Simulation summary

Crystal & Case & Method & Remark & Result \\
\hline
gas-phase reaction Hf(CH3O)(MeCp)2(CH3) + Si(OH)(NH2)3 → Hf(OSi(NH2)3)(CH3O)(MeCp)(CH3) + MeCpH & second reactant: a molecular model of a silanol on nitride; surface modeled: silicon nitride; MeCpH: 1-methylcyclopentadiene & transition-state theory with Eckart tunneling on PBE0-D3(BJ)//ωB97X-D3(BJ) & not checked against measurements & log₁₀ of the second-order rate constant (cm³ molecule⁻¹ s⁻¹) in the infinite-pressure limit at 100 °C -21.8; log₁₀ of the second-order rate constant (cm³ molecule⁻¹ s⁻¹) in the infinite-pressure limit at 200 °C -20.8; log₁₀ of the second-order rate constant (cm³ molecule⁻¹ s⁻¹) in the infinite-pressure limit at 300 °C -20.2; log₁₀ of the second-order rate constant (cm³ molecule⁻¹ s⁻¹) in the infinite-pressure limit at 400 °C -19.7 \\
gas-phase reaction MoH2Cp2 + Si(OH)(OSiH3)3 → MoHCp2(OH) + SiH(OSiH3)3 & second reactant: a molecular model of a lone silanol; surface modeled: silica & transition-state theory with Eckart tunneling on PBE0-D3(BJ)//ωB97X-D3(BJ) & not checked against measurements & log₁₀ of the second-order rate constant (cm³ molecule⁻¹ s⁻¹) in the infinite-pressure limit at 100 °C -42.7; log₁₀ of the second-order rate constant (cm³ molecule⁻¹ s⁻¹) in the infinite-pressure limit at 200 °C -37.4; log₁₀ of the second-order rate constant (cm³ molecule⁻¹ s⁻¹) in the infinite-pressure limit at 300 °C -33.9; log₁₀ of the second-order rate constant (cm³ molecule⁻¹ s⁻¹) in the infinite-pressure limit at 400 °C -31.4 \\
vapor-phase conversion of Rh(CH2CHCH2)3 and Si2H6 into RhH(CH2CHCH2)2 and CH2CHCH2SiH2SiH3 by exchange of ligands & - & transition-state theory with Eckart tunneling on PBE0-D3(BJ)//ωB97X-D3(BJ) & not checked against measurements; part of the path wasn't followed, so the barrier may be higher & log₁₀ of the second-order rate constant (cm³ molecule⁻¹ s⁻¹) in the infinite-pressure limit at 100 °C -27.8; log₁₀ of the second-order rate constant (cm³ molecule⁻¹ s⁻¹) in the infinite-pressure limit at 200 °C -25.0; log₁₀ of the second-order rate constant (cm³ molecule⁻¹ s⁻¹) in the infinite-pressure limit at 300 °C -23.2; log₁₀ of the second-order rate constant (cm³ molecule⁻¹ s⁻¹) in the infinite-pressure limit at 400 °C -21.9 \\
formation of IrH2(OH)(CO)3 from IrH(CO)3 and H2O by gas-phase oxidative addition & - & transition-state theory with Eckart tunneling on CCSD(T)//ωB97X-D3(BJ) & the same calculation in ωB97M-V missed its lab check on rates; may be far slower at low pressure; its basis overbinds saddles with such heavy atoms, so the barrier is probably too low & log₁₀ of the second-order rate constant (cm³ molecule⁻¹ s⁻¹) in the infinite-pressure limit at 100 °C -32.2; log₁₀ of the second-order rate constant (cm³ molecule⁻¹ s⁻¹) in the infinite-pressure limit at 200 °C -28.3; log₁₀ of the second-order rate constant (cm³ molecule⁻¹ s⁻¹) in the infinite-pressure limit at 300 °C -25.7; log₁₀ of the second-order rate constant (cm³ molecule⁻¹ s⁻¹) in the infinite-pressure limit at 400 °C -23.8 \\
gas-phase silylation Ir(Me-amd)(CO)2 + SiH4 → Ir(SiH3)(CO)2 + HMe-amd & HMe-amd: N,N'-dimethylacetamidine, Me-amd: N,N'-dimethylacetamidinate & transition-state theory with Eckart tunneling on PBE0-D3(BJ)//ωB97X-D3(BJ) & not checked against measurements & log₁₀ of the second-order rate constant (cm³ molecule⁻¹ s⁻¹) in the infinite-pressure limit at 100 °C -22.4; log₁₀ of the second-order rate constant (cm³ molecule⁻¹ s⁻¹) in the infinite-pressure limit at 200 °C -19.4; log₁₀ of the second-order rate constant (cm³ molecule⁻¹ s⁻¹) in the infinite-pressure limit at 300 °C -18.1; log₁₀ of the second-order rate constant (cm³ molecule⁻¹ s⁻¹) in the infinite-pressure limit at 400 °C -17.4 \\
the gas-phase ligand exchange Cu(iPr-amd) + BH3 → CuH + BH2N(C(CH3)(NCH(CH3)2))(CH(CH3)2) & iPr-amd: N,N'-diisopropylacetamidinate & transition-state theory with Eckart tunneling on ωB97M-V//ωB97X-D3(BJ) & not checked against measurements; in ωB97M-V at 300 °C it's limited by collisions, so only an upper bound; overstated, as the saddle lies below the reactants; the pair may be trapped as a complex & log₁₀ of the second-order rate constant (cm³ molecule⁻¹ s⁻¹) in the infinite-pressure limit at 100 °C -9.2; log₁₀ of the second-order rate constant (cm³ molecule⁻¹ s⁻¹) in the infinite-pressure limit at 200 °C -9.2; log₁₀ of the second-order rate constant (cm³ molecule⁻¹ s⁻¹) in the infinite-pressure limit at 300 °C -9.1; log₁₀ of the second-order rate constant (cm³ molecule⁻¹ s⁻¹) in the infinite-pressure limit at 400 °C -9.1 \\
gas-phase reaction Si(CH3)3(N(CH3)2) + SiH(NH2)3 → SiH(CH3)3 + Si(NH2)3(N(CH3)2) & second reactant: a molecular model of a hydride on nitride; surface modeled: silicon nitride & transition-state theory with Eckart tunneling on ωB97M-V//ωB97X-D3(BJ) & not checked against measurements & log₁₀ of the second-order rate constant (cm³ molecule⁻¹ s⁻¹) in the infinite-pressure limit at 100 °C -31.4; log₁₀ of the second-order rate constant (cm³ molecule⁻¹ s⁻¹) in the infinite-pressure limit at 200 °C -28.4; log₁₀ of the second-order rate constant (cm³ molecule⁻¹ s⁻¹) in the infinite-pressure limit at 300 °C -26.4; log₁₀ of the second-order rate constant (cm³ molecule⁻¹ s⁻¹) in the infinite-pressure limit at 400 °C -24.9 \\
vapor-phase conversion of Co(CH2CHCH2)(CO)3 and AlCl3 into CoCl(CO)3 and Al(CH2CHCH2)Cl2 by exchange of ligands & - & transition-state theory with Eckart tunneling on PW6B95-D3(BJ)//ωB97X-D3(BJ) (ωB97X-V for some structures) & not checked against measurements; needs a change of spin, so may be far slower; overstated, as the saddle lies below the reactants & decadic logarithm of the infinite-pressure rate coefficient in cm³ s⁻¹ molecule⁻¹ for the singlet route at 100 °C -14.5; decadic logarithm of the infinite-pressure rate coefficient in cm³ s⁻¹ molecule⁻¹ for the singlet route at 200 °C -13.8; decadic logarithm of the infinite-pressure rate coefficient in cm³ s⁻¹ molecule⁻¹ for the singlet route at 300 °C -14.0; decadic logarithm of the infinite-pressure rate coefficient in cm³ s⁻¹ molecule⁻¹ for the singlet route at 400 °C -14.1 \\
the gas-phase ligand exchange Al(C2H5)3 + AlH3 → AlH(C2H5)2 + AlH2(C2H5) & - & transition-state theory with Eckart tunneling on CCSD(T)//ωB97X-D3(BJ) & not checked against measurements; in ωB97M-V at 300 °C it's limited by collisions, so only an upper bound; overstated, as the saddle lies below the reactants; the pair may be trapped as a complex & log₁₀ of the second-order rate constant (cm³ molecule⁻¹ s⁻¹) in the infinite-pressure limit at 100 °C -9.4; log₁₀ of the second-order rate constant (cm³ molecule⁻¹ s⁻¹) in the infinite-pressure limit at 200 °C -9.3; log₁₀ of the second-order rate constant (cm³ molecule⁻¹ s⁻¹) in the infinite-pressure limit at 300 °C -9.5; log₁₀ of the second-order rate constant (cm³ molecule⁻¹ s⁻¹) in the infinite-pressure limit at 400 °C -9.8 \\
the gas-phase ligand exchange MoO2Cl2 + SiH(CH3)3 → MoH(O)2Cl + SiCl(CH3)3 & - & transition-state theory with Eckart tunneling on r²SCAN-D4//ωB97X-D3(BJ) & not checked against measurements & log₁₀ of the second-order rate constant (cm³ molecule⁻¹ s⁻¹) in the infinite-pressure limit at 100 °C -26.0; log₁₀ of the second-order rate constant (cm³ molecule⁻¹ s⁻¹) in the infinite-pressure limit at 200 °C -23.7; log₁₀ of the second-order rate constant (cm³ molecule⁻¹ s⁻¹) in the infinite-pressure limit at 300 °C -22.1; log₁₀ of the second-order rate constant (cm³ molecule⁻¹ s⁻¹) in the infinite-pressure limit at 400 °C -21.0 \\
protolytic elimination of HF from TiF4 + H2O2 to form Ti(OOH)F3 in the gas phase & - & transition-state theory with Eckart tunneling on r²SCAN-D4//ωB97X-D3(BJ) & the same calculation in ωB97M-V missed its lab check on rates & log₁₀ of the second-order rate constant (cm³ molecule⁻¹ s⁻¹) in the infinite-pressure limit at 100 °C -15.5; log₁₀ of the second-order rate constant (cm³ molecule⁻¹ s⁻¹) in the infinite-pressure limit at 200 °C -15.2; log₁₀ of the second-order rate constant (cm³ molecule⁻¹ s⁻¹) in the infinite-pressure limit at 300 °C -14.9; log₁₀ of the second-order rate constant (cm³ molecule⁻¹ s⁻¹) in the infinite-pressure limit at 400 °C -14.8 \\
the gas-phase reaction Zr(N(CH3)2)4 + Si(NH2)4 → Zr(NHSi(NH2)3)(N(CH3)2)3 + HN(CH3)2 & second reactant: a molecular model of an amino group; surface modeled: silicon nitride & transition-state theory with Eckart tunneling on ωB97M-V//ωB97X-D3(BJ) & not checked against measurements; another of the model's groups binds in the highest saddle, which may lie too low; overstated, as the saddle lies below the reactants & log₁₀ of the second-order rate constant (cm³ molecule⁻¹ s⁻¹) in the infinite-pressure limit at 100 °C -13.7; log₁₀ of the second-order rate constant (cm³ molecule⁻¹ s⁻¹) in the infinite-pressure limit at 200 °C -14.2; log₁₀ of the second-order rate constant (cm³ molecule⁻¹ s⁻¹) in the infinite-pressure limit at 300 °C -14.5; log₁₀ of the second-order rate constant (cm³ molecule⁻¹ s⁻¹) in the infinite-pressure limit at 400 °C -14.7 \\
vapor-phase conversion of SiF4 and Al(C2H5)3 into SiF3CH2CH3 and Al(C2H5)2F by exchange of ligands & - & transition-state theory with Eckart tunneling on PW6B95-D3(BJ)//ωB97X-D3(BJ) & not checked against measurements & log₁₀ of the second-order rate constant (cm³ molecule⁻¹ s⁻¹) in the infinite-pressure limit at 100 °C -19.0; log₁₀ of the second-order rate constant (cm³ molecule⁻¹ s⁻¹) in the infinite-pressure limit at 200 °C -18.2; log₁₀ of the second-order rate constant (cm³ molecule⁻¹ s⁻¹) in the infinite-pressure limit at 300 °C -17.6; log₁₀ of the second-order rate constant (cm³ molecule⁻¹ s⁻¹) in the infinite-pressure limit at 400 °C -17.2 \\
formation of RhH(SiH2Cl)Cl(CO)3 from RhH(CO)3 and SiH2Cl2 by gas-phase oxidative addition & - & transition-state theory with Eckart tunneling on r²SCAN-D4//ωB97X-D3(BJ) & the same calculation in ωB97M-V missed its lab check on rates; may be far slower at low pressure & log₁₀ of the second-order rate constant (cm³ molecule⁻¹ s⁻¹) in the infinite-pressure limit at 100 °C -22.7; log₁₀ of the second-order rate constant (cm³ molecule⁻¹ s⁻¹) in the infinite-pressure limit at 200 °C -21.2; log₁₀ of the second-order rate constant (cm³ molecule⁻¹ s⁻¹) in the infinite-pressure limit at 300 °C -20.1; log₁₀ of the second-order rate constant (cm³ molecule⁻¹ s⁻¹) in the infinite-pressure limit at 400 °C -19.4 \\
gas-phase insertion reaction of SiH2 with WF6 giving W(SiH2F)F5 & - & transition-state theory with Eckart tunneling on PW6B95-D3(BJ)//ωB97X-D3(BJ) & the same calculation in ωB97M-V missed its lab check on rates; may be far slower at low pressure & log₁₀ of the second-order rate constant (cm³ molecule⁻¹ s⁻¹) in the infinite-pressure limit at 100 °C -13.1; log₁₀ of the second-order rate constant (cm³ molecule⁻¹ s⁻¹) in the infinite-pressure limit at 200 °C -12.9; log₁₀ of the second-order rate constant (cm³ molecule⁻¹ s⁻¹) in the infinite-pressure limit at 300 °C -12.8; log₁₀ of the second-order rate constant (cm³ molecule⁻¹ s⁻¹) in the infinite-pressure limit at 400 °C -12.7 \\
gas-phase insertion Pt(MeCp)(CH3)3 + SiCl2 → Pt(SiCl2CH3)(MeCp)(CH3)2 & - & transition-state theory with Eckart tunneling on r²SCAN-D4//ωB97X-D3(BJ) & the same calculation in ωB97M-V missed its lab check on rates; may be far slower at low pressure & log₁₀ of the second-order rate constant (cm³ molecule⁻¹ s⁻¹) in the infinite-pressure limit at 100 °C -25.9; log₁₀ of the second-order rate constant (cm³ molecule⁻¹ s⁻¹) in the infinite-pressure limit at 200 °C -23.8; log₁₀ of the second-order rate constant (cm³ molecule⁻¹ s⁻¹) in the infinite-pressure limit at 300 °C -22.4; log₁₀ of the second-order rate constant (cm³ molecule⁻¹ s⁻¹) in the infinite-pressure limit at 400 °C -21.4 \\